intermetallic ZrAg5 (space group #12) by r2SCAN => minimum distance between any two atoms 2.872 Å
InPd7Sb2As2 (space group #12) by r2SCAN => minimum distance between any two atoms 2.439 Å